DFT results

Calculations on interstitial lithium (Li_i) in α-niobium dioxide with DD-RSH-CAM yield a minimum Li–O interatomic distance in charge state +1 of 1.81 Å and a minimum Li–O interatomic distance in charge state 0 of 1.81 Å.